Simulation summary

LDA run on MgTi2Sn in P4/mmm, tetragonal, substitutional Au impurity at the Mg site, 1 of 8 replaced finished: density of states within about 0.4 eV of the Fermi energy = 1.070 states/eV per atom